Calculated properties

| crystal | space group | system | functional | remark | result |
|---|---|---|---|---|---|
| Cd$_{5}$ZnS$_{6}$ | Pm | In$_\text{Cd}$ (site 1 of 5), substituted fraction x = 1/20 | DFT-r2SCAN | doubtful: the k-mesh, or the interpolation on it, may be too coarse | avg. dopant–NN distance (4 neighbors) 2.599 Å |
| Ba9LaAu4Bi2 | C2/m | far pair | DFT-HSE06 | doubtful: it includes the strain energy of another functional's geometry | pair binding energy (negative = bound) -0.103 eV |
| Ti$_{3}$TaAl$_{2}$C$_{2}$ | P3m1 | Hf$_\text{Ti}$ (site 2 of 3), substituted fraction x = 1/12 | SOGGA | doubtful: it includes the strain energy of another functional's geometry | substitution energy 0.22 eV |
| Na$_{2}$ScAgCl$_{6}$ | R3 | - | DD-RSH-CAM | - | theoretical largest gap near E$_{F}$ 6.888 eV; theoretical gap between the highest occupied and lowest unoccupied levels 6.888 eV |